According to PBEsol (partly with r²SCAN force constants) + T-matrix and Boltzmann transport, Si on Hf's site in monoclinic HfO2 [P21/c] (neutral, Si relaxed off the site, 1e20 defects/cm³, averaged over directions) (remark: the same calculation in r2SCAN missed its lab check; the host's anharmonic force constants fit less well than usual; rough, as an atom is too loosely held to be harmonic) has a lattice thermal conductivity at 300 K with defect scattering from the mass difference only of 12.3 W/(m K) and a κL (300 K, defect IFC perturbation only) of 8.12 W/(m K).

At the PBEsol (partly with r²SCAN force constants) + T-matrix and Boltzmann transport level, K on C's site in 3C-SiC [F-43m] (charge +3, no free-carrier scattering, 1e20 defects/cm³) (remark: the same calculation in r2SCAN missed its lab check on dopants that give free carriers; the defect's scattering is probably a little low; may not be converged in the phonon mesh; from a small supercell, whose images affect the defect strongly) shows a 300 K lattice thermal conductivity with phonon MFPs boundary-limited to 20 nm of 27.4 W/(m K), a 300 K lattice thermal conductivity with phonon MFPs boundary-limited to 100 nm of 58.3 W/(m K) and a 300 K lattice thermal conductivity with phonon MFPs boundary-limited to 1000 nm of 96.8 W/(m K).

At the HSE06 (partly with r²SCAN force constants) + T-matrix and Boltzmann transport level, the point defect C_Ga in zinc-blende GaP (off-centre C configuration, q = -1, n_def = 1 × 10^20 cm^-3, phonon–electron scattering omitted) (remark: the same calculation in r2SCAN missed its lab check on dopants that give free carriers; the defect's scattering is probably a little low; from a small supercell, whose images affect the defect strongly) shows a 300 K lattice thermal conductivity with phonon MFPs boundary-limited to 20 nm of 6.05 W/(m K), a 300 K lattice thermal conductivity with phonon MFPs boundary-limited to 100 nm of 12.3 W/(m K) and a 300 K lattice thermal conductivity with phonon MFPs boundary-limited to 1000 nm of 23.9 W/(m K).

According to PBEsol (partly with r²SCAN force constants) + T-matrix and Boltzmann transport, the point defect Si_i in cubic C [Fd-3m, #227] (neutral charge state, spin moment 2 μB, defect density 1×10²⁰ cm⁻³) (remark: the same calculation in r2SCAN missed its lab check; leaves out scattering by the defect's spin or reorientation; from a small supercell, whose images affect the defect strongly) has a lattice thermal conductivity κL at 300 K with the defect modeled as a massless force-constant perturbation of 678 W/(m K).

According to HSE06 (partly with r²SCAN force constants) + T-matrix and Boltzmann transport, the point defect Hf_In in zinc-blende InP [F-43m, #216] (defects of charge +1, ignoring scattering from mobile carriers) (remark: the same calculation in r2SCAN missed its lab check on dopants that give free carriers; the defect's scattering is probably a little low) has a kL (300 K, defect conc. 1e17 cm⁻³) of 71.6 W/(m K), a κL at 300 K with 1 × 10¹⁸ defects/cm³ of 70.1 W/(m K), a phonon contribution to the thermal conductivity at 300 K with 1 × 10¹⁹ defects per cm³ of 59.8 W/(m K), a lattice thermal conductivity κL (300 K, 1e20 defects/cm³) of 32.9 W/(m K) and a phonon thermal conductivity at 300 K and a defect density of 1 × 10²¹ cm⁻³ of 13.1 W/(m K).

According to r²SCAN + T-matrix and Boltzmann transport, the point defect Pt_In in bixbyite In2O3 (In site with S6 symmetry, charge state +1, free-carrier scattering neglected, defect concentration 1 × 10²⁰ cm⁻³) (remark: this method missed its lab check on dopants that give free carriers; the defect's scattering is probably a little low) has a κL (300 K, defect IFC perturbation only) of 12.8 W/(m K).

At the HSE06 (partly with r²SCAN force constants) + T-matrix and Boltzmann transport level, Zn on In's site in zinc-blende InAs [F-43m] (charge -1, no free-carrier scattering, 1e20 defects/cm³) (remark: the same calculation in r2SCAN missed its lab check on dopants that give free carriers; the defect's scattering is probably a little low; the change in the bonds probably reaches beyond the atoms calculated) shows a 300 K lattice thermal conductivity with phonon MFPs boundary-limited to 20 nm of 3.26 W/(m K), a 300 K lattice thermal conductivity with phonon MFPs boundary-limited to 100 nm of 7.29 W/(m K) and a 300 K lattice thermal conductivity with phonon MFPs boundary-limited to 1000 nm of 15.3 W/(m K).

According to PBEsol (partly with r²SCAN force constants) + T-matrix and Boltzmann transport, Zr on Al's site in wurtzite AlN [P63mc] (charge +1, no free-carrier scattering, 1e20 defects/cm³, averaged over directions) (remark: the same calculation in r2SCAN missed its lab check on dopants that give free carriers) has a lattice thermal conductivity at 300 K with defect scattering from the mass difference only of 148 W/(m K).

At the r²SCAN + T-matrix and Boltzmann transport level, the point defect Ni_i in cubic BN (neutral, defect concentration 1 × 10²⁰ cm⁻³) (remark: this method missed its lab check; rough, as a distortion around the defect is nearly unstable) shows a 300 K lattice thermal conductivity with phonon MFPs boundary-limited to 20 nm of 49.3 W/(m K), a 300 K lattice thermal conductivity with phonon MFPs boundary-limited to 100 nm of 102 W/(m K) and a 300 K lattice thermal conductivity with phonon MFPs boundary-limited to 1000 nm of 145 W/(m K).

According to HSE06 (partly with r²SCAN force constants) + T-matrix and Boltzmann transport, the point defect H_O in rhombohedral ZnInGaO4 [R3m, #160] (ordered cell, site: O (nearest neighbors 1 Ga, 3 Zn), charge state: +1, defect conc.: 1e20 cm^-3, carrier scattering excluded, directional avg.) (remark: the same calculation in r2SCAN missed its lab check on dopants that give free carriers; the real, disordered material conducts heat much less well) has a lattice thermal conductivity at 300 K with defect scattering from the mass difference only of 25.3 W/(m K).

According to PBEsol (partly with r²SCAN force constants) + T-matrix and Boltzmann transport, the point defect Si_Al in corundum (Al2O3) (defects of charge +1 at 1×10²⁰ cm⁻³, no scattering by free electrons or holes, mean over crystal directions) (remark: the same calculation in r2SCAN missed its lab check on dopants that give free carriers) has a lattice thermal conductivity at 300 K with defect scattering from the mass difference only of 36.5 W/(m K).

According to r²SCAN + T-matrix and Boltzmann transport, the point defect Al_Ge in zinc-blende Ge0.5Si0.5 [F-43m, #216] (ordered structure, -1 charge state, defect concentration 1×10²⁰ cm⁻³, electron-phonon scattering neglected) (remark: this method missed its lab check on dopants that give free carriers; the real, disordered material conducts heat much less well) has a lattice thermal conductivity at 300 K with defect scattering from the mass difference only of 92.6 W/(m K) and a κL (300 K, defect IFC perturbation only) of 100 W/(m K).